Calculated properties

Within HSE06 hybrid DFT, Al3B4N7 (space group R3m) (at 10 GPa) is found to have a calculated lowest direct bandgap of 5.444 eV.